DFT results

Q: What does GGA-PBEsol give for the (010) surface of InGa4As3Sb2 (space group Cm) (6.3 Å film)?
A: The ⟨d_NN⟩ is 2.515 Å, the slab thickness between the outermost nuclei is 4.909 Å and the closest atom–atom distance is 2.443 Å.

Q: What does GGA-PBEsol give for rhombohedral Cr2Ti2ZrN5 (space group R3m, rhombohedral)?
A: The density of electronic states g(E) within roughly 0.4 eV on either side of the Fermi level is 0.463 states/eV per atom, the spin polarization near E_F is 19.74 % and the highest spin moment of any atom is 1.971 μB.

Task: estimate the LDA result for ScVSi2 (space group Pmc21) (remark: doubtful: it includes the strain energy of another functional's geometry).
Answer: heat of formation -0.63 eV/atom

Task: estimate the PBE+D3(BJ) result for a sheet of 4H-PbI2 (space group P63mc) (2 layers).
Answer: E_vac − E_VBM 6.25 eV